First-principles data

Calculations on the 18 In atoms in amorphous 1:1:2 indium-gallium-zinc oxide (defect-free, quenched sample 3) with LAK on r2SCAN geometries (remark: such values missed their lab check, which had only other elements; a learned potential made the glass) yield a ¹¹⁵In C_Q magnitude averaged over all sites of 203 MHz, a mean absolute ¹¹⁵In C_Q of the 11 InO5 sites of 214 MHz and a mean absolute ¹¹⁵In C_Q of the 6 InO6 sites of 192 MHz.
Calculations on the 24 In atoms in amorphous InGaZnO4 of low density (5.53 g/cm³) (defect-free, quenched sample 3) with HSE06 on r2SCAN geometries (remark: such values missed their lab check, which had only other elements; a learned potential made the glass) yield a ¹¹⁵In C_Q magnitude averaged over all sites of 198 MHz, a mean absolute ¹¹⁵In C_Q of the 9 InO5 sites of 229 MHz and a mean absolute ¹¹⁵In C_Q of the 13 InO6 sites of 180 MHz.
With r2SCAN, we obtain for the 18 In atoms in amorphous 1:2:1 indium-gallium-zinc oxide (defect-free, quenched sample 2) (remark: such values missed their lab check, which had only other elements; a learned potential made the glass) a ¹¹⁵In C_Q magnitude averaged over all sites of 216 MHz, a mean absolute ¹¹⁵In C_Q of the 10 InO5 sites of 226 MHz and a mean absolute ¹¹⁵In C_Q of the 6 InO6 sites of 186 MHz.
Calculations on the 28 In atoms in amorphous In-Ga-Zn oxide (In:Ga:Zn = 2:1:2) (defect-free, quenched sample 2) with r2SCAN (remark: such values missed their lab check, which had only other elements; a learned potential made the glass) yield a ¹¹⁵In C_Q magnitude averaged over all sites of 203 MHz, a mean absolute ¹¹⁵In C_Q of the 9 InO5 sites of 192 MHz and a mean absolute ¹¹⁵In C_Q of the 17 InO6 sites of 201 MHz.
With HSE06 on r2SCAN geometries, we obtain for the 7 In atoms in amorphous 1:3:6 indium-gallium-zinc oxide (defect-free, quenched sample 4) (remark: such values missed their lab check, which had only other elements; a learned potential made the glass) a ¹¹⁵In C_Q magnitude averaged over all sites of 278 MHz, a mean absolute ¹¹⁵In C_Q of the 3 InO5 sites of 268 MHz and a mean absolute ¹¹⁵In C_Q of the 4 InO6 sites of 285 MHz.